{"compound": "bond-breaking step CH₃CH₂OH* → CH₂CH₂OH* + hydrogen adatom on iridium (111) with a preadsorbed PF₃ density of 2.9 nm⁻²", "system": "slab area 1.03 × 10⁻¹⁴ cm² per cell", "method": "rev-vdW-DF2", "remark": "this method missed its lab check on clean surfaces' barriers; any barrier to entering the layer is left out", "energy of the transition state relative to the gas-phase reactant [eV]": -0.20}